Compound  System  Functional  Magnitude of the imaginary wavenumber [cm-1]  Hirshfeld fragment charge (first reactant) [e]
the transition state of the gas-phase protolysis InF3 + CH3SH → In(CH3S)F2 + HF  singlet path  ωB97X-D3(BJ)  837  -0.19
transition state of the gas-phase oxidative addition Rh(MeCp) + CH4 → RhH(MeCp)(CH3)  elementary reaction 2 of 2 in the spin-singlet route  ωB97X-D3(BJ)  702  0.08